Simulation summary

NNbO3Zr [No. 29] was studied in HSE06, where its computed E_g^dir equals 3.09 eV, its computed energy gap including spin-orbit interaction equals 3.05 eV, its crystallographic density D_x equals 6.35 g/cc and its ΔE vs. competing phases equals 37 meV atom⁻¹.
A (110)-oriented surface of O24Sn13 [No. 84] was studied in r²SCAN, where its surface energy per unit area equals 1.3 J/m².
half-Heusler HfRhSb was studied in optB86b-vdW, where its crystallographic density D_x equals 10.92 g/cc and its ΔE vs. competing phases equals -210 meV atom⁻¹.
Within HSE06, Ga6Mg5O14 [No. 51] is found to have a computed E_g^dir of 3.90 eV and a computed energy gap including spin-orbit interaction of 3.89 eV.
Within HSE06, Ca2Ga2O5 [Pbcm] is found to have a ΔE_f of -2.5 eV per atom.
MoRuV2 [No. 225] was studied in r²SCAN, where its crystallographic density D_x equals 9.02 g/cc, its ΔE vs. competing phases equals -25 meV atom⁻¹, its crystal binding energy relative to isolated atoms equals 5.63 eV per atom and its density of states at the Fermi level equals 0.34 per eV per atom.
Within r2SCAN+rVV10 with independent particles and G0W0's gap, at long wavelengths, PbZrO3 [R3c] (gap: G0W0, wavelength: 589, thickness: 500) is found to have a n(0) (IPA) of 2.28 and a zero-frequency birefringence at the independent-particle level of 0.028. As measured, PbZrO3 (Pbam) has a refractive index of 2.2 (at 589 nm, greatest principal value).
La6S8Y [No. 225] was studied in r2SCAN+rVV10, where its bulk modulus K equals 76 GPa.